First-principles data

Task: estimate the PET-MAD-S 1.6 (machine-learned potential) result for CuTi₆P₂ in P6̄2m, No. 189 (remark: without LO-TO splitting).
Answer: highest Γ-point phonon frequency 369 1/cm

Task: estimate the PET-OMAD-S (machine-learned potential) result for HfZrSn2As2 in P4mm (remark: without LO-TO splitting).
Answer: highest Γ-point phonon frequency 229 1/cm